Calculated properties

With DFT-PBEsol, we obtain for B2 Ce2 Pd1 Rh5 (space group I4/mmm) (remark: doubtful) a DOS within ~0.2 eV of EF of 1.672 states/eV per atom. With mBEEF, we obtain for PuOs2Ge2 (space group I4/mmm) a DOS within ~0.2 eV of EF of 1.385 states/eV per atom, a spin polarisation near the Fermi level of 59.17 % and a maximum site-projected spin moment of 5.268 Bohr magnetons. With DFT-PBEsol, we obtain for Cd2 Mn2 Se1 Te3 (space group P3m1) (in the Cd2Zn2SeTe3 lattice) a DOS within ~0.2 eV of EF of 0.261 states/eV per atom, a spin polarisation near the Fermi level of -80.82 % and a maximum site-projected spin moment of 4.178 Bohr magnetons. Calculations on Al4 Cr1 Fe5 (space group P4/mmm) with DFT-PBEsol (remark: doubtful) yield a DOS within ~0.2 eV of EF of 1.009 states/eV per atom and a spin polarisation near the Fermi level of -51.01 %. With DFT-HSE06, we obtain for B2 Co3 Ga2 (space group Cmmm) a DOS within ~0.2 eV of EF of 0.350 states/eV per atom. Calculations on Ag4 Ba2 In1 Pb3 (space group P-4m2) with vdW-DF-cx yield a DOS within ~0.2 eV of EF of 0.519 states/eV per atom. Calculations on Fe1 Mn1 (space group Pmma) with DFT-r2SCAN (remark: doubtful) yield a DOS within ~0.2 eV of EF of 1.141 states/eV per atom and a mean Fermi velocity ⟨vF⟩ of 3.132 10⁵ m/s. Calculations on VTi2SiC4 (space group P3m1) with DFT-r2SCAN yield a DOS within ~0.2 eV of EF of 0.411 states/eV per atom. With r²SCAN+rVV10, we obtain for Mn1 S1 Te1 (space group P-6m2) (remark: not the ground state) a DOS within ~0.2 eV of EF of 0.301 states/eV per atom, a spin polarisation near the Fermi level of 83.92 % and a maximum site-projected spin moment of 3.748 Bohr magnetons. With WC, we obtain for Ge1 Pb4 Sn1 (space group Cm) (uniaxial strain ∥ [010]: -3%, transverse dimensions constant) a DOS within ~0.2 eV of EF of 0.211 states/eV per atom. With DFT-r2SCAN, we obtain for Fe1 Pt4 Rh1 (space group Amm2) (in the FeRhNi4 lattice) a DOS within ~0.2 eV of EF of 0.887 states/eV per atom, a spin polarisation near the Fermi level of 25.09 % and a maximum site-projected spin moment of 3.015 Bohr magnetons. With HSE12, we obtain for W2Ru5Al (space group Amm2) a DOS within ~0.2 eV of EF of 0.392 states/eV per atom. With DFT-PBEsol, we obtain for Cr1 Mo2 N4 Ti1 (space group P-3m1) a DOS within ~0.2 eV of EF of 0.428 states/eV per atom, a VRH shear modulus G of 228.6 GPa, an aggregate Young's modulus Y (VRH) of 563.9 GPa, an elastic tensor component C11 of 614.8 GPa, an elastic tensor component C12 of 198.9 GPa and an elastic tensor component C13 of 195.2 GPa. With optB88-vdW, we obtain for TiSb (space group P213) (on the lattice of ZrSb) a DOS within ~0.2 eV of EF of 0.712 states/eV per atom. Calculations on S4 V5 (space group I4/m) with DFT-PBEsol yield a DOS within ~0.2 eV of EF of 0.620 states/eV per atom. With DFT-HSE06, we obtain for Ca1 Si1 Zn1 (space group P63/mmc) a DOS within ~0.2 eV of EF of 0.106 states/eV per atom. Calculations on C2 Se1 Sn4 Te1 (space group P-6m2) (under 9 GPa pressure) with PBEsol+D3(BJ) (remark: doubtful: it relaxed to a cell whose proportions differ from the given one's by over 8%) yield a DOS within ~0.2 eV of EF of 0.275 states/eV per atom. With DFT-r2SCAN, we obtain for Nb5 Te4 (space group I4/m) (uniaxial [001] strain of +2%) a DOS within ~0.2 eV of EF of 0.611 states/eV per atom and a stress along the uniaxial loading direction (positive for tension) of 0.974 GPa. Calculations on Al1 Cu2 Sr2 (space group R-3m) (biaxially strained by +2.4% in the (0001) plane) with DFT (LDA) yield a DOS within ~0.2 eV of EF of 0.672 states/eV per atom. Calculations on Fe1 O6 Sr2 Ta1 (space group P4/mmm) (biaxially strained by +3% in the (001) plane) with LDA (VWN) yield a DOS within ~0.2 eV of EF of 0.312 states/eV per atom, a spin polarisation near the Fermi level of -43.98 % and a maximum site-projected spin moment of 3.170 Bohr magnetons. With AM05, we obtain for NbV4Rh5 (space group P4/mmm) a DOS within ~0.2 eV of EF of 1.091 states/eV per atom. With DFT-HSE06, we obtain for Ta1 U2 (space group P6/mmm) a DOS within ~0.2 eV of EF of 0.938 states/eV per atom and a mean Fermi velocity ⟨vF⟩ of 3.485 10⁵ m/s. Calculations on Co3 Ga2 In2 (space group R-3m) (biaxially strained by -1.5% in the (10-10) plane) with DFT-r2SCAN yield a DOS within ~0.2 eV of EF of 0.812 states/eV per atom, an energy difference ΔE with respect to the unstrained lattice of 4.756 meV atom⁻¹ and an avg. in-plane stress (+ = tension) of -3.275 GPa. With DFT-PBEsol, we obtain for Ir8 Re1 (space group I4/mmm) a DOS within ~0.2 eV of EF of 0.728 states/eV per atom, a VRH shear modulus G of 247.7 GPa, an aggregate Young's modulus Y (VRH) of 612.7 GPa, an elastic tensor component C11 of 738.8 GPa, an elastic tensor component C12 of 163.2 GPa and an elastic tensor component C13 of 259.9 GPa. Calculations on Au2 In2 Sb1 (space group P-3m1) (biaxially strained by +2% in the (0001) plane) with PBEsol+D3 yield a DOS within ~0.2 eV of EF of 0.415 states/eV per atom. With optB88-vdW, we obtain for ZrTi5Ga2O2 (space group Amm2) a DOS within ~0.2 eV of EF of 0.653 states/eV per atom. Calculations on La1 Mg5 (space group P4/mmm) with DFT-PBEsol yield a DOS within ~0.2 eV of EF of 0.522 states/eV per atom. With DFT-PBEsol, we obtain for In1 Mg1 Pd1 Zr1 (space group F-43m) a DOS within ~0.2 eV of EF of 0.439 states/eV per atom, a mean Fermi velocity ⟨vF⟩ of 5.224 10⁵ m/s, a VRH shear modulus G of 27.96 GPa, an aggregate Young's modulus Y (VRH) of 77.09 GPa, an elastic tensor component C11 of 118.7 GPa and an elastic tensor component C12 of 99.41 GPa. Calculations on BaAu5 (space group P6/mmm) with DFT-HSE06 (remark: doubtful) yield a DOS within ~0.2 eV of EF of 0.384 states/eV per atom. With DFT-PBEsol, we obtain for Al5 Pd1 Y1 (space group P4/mmm) (uniaxial strain ∥ [100]: +1%, transverse dimensions constant) a DOS within ~0.2 eV of EF of 0.314 states/eV per atom, an energy difference ΔE with respect to the unstrained lattice of 1.039 meV atom⁻¹ and a stress along the uniaxial loading direction (positive for tension) of 1.862 GPa. Calculations on MnAl (space group P4/mmm) (-0.75% uniaxial strain along [001]) with MS-PBEl yield a DOS within ~0.2 eV of EF of 0.498 states/eV per atom, a mean Fermi velocity ⟨vF⟩ of 5.059 10⁵ m/s, a spin polarisation near the Fermi level of -41.79 %, a maximum site-projected spin moment of 2.571 Bohr magnetons, an energy difference ΔE with respect to the unstrained lattice of 0.565 meV atom⁻¹ and a stress along the uniaxial loading direction (positive for tension) of -1.135 GPa. Experiment gives unstrained MnAl (τ, P4/mmm) an ordered moment of 1.94 μB (for Mn). Calculations on Fe2 Ni2 Pd1 Pt2 (space group C2/m) (uniaxial [001] strain of +1%) with DFT-PBEsol yield a DOS within ~0.2 eV of EF of 0.913 states/eV per atom, a spin polarisation near the Fermi level of -50.24 %, a maximum site-projected spin moment of 2.853 Bohr magnetons, an energy difference ΔE with respect to the unstrained lattice of 0.716 meV atom⁻¹ and a stress along the uniaxial loading direction (positive for tension) of 1.891 GPa.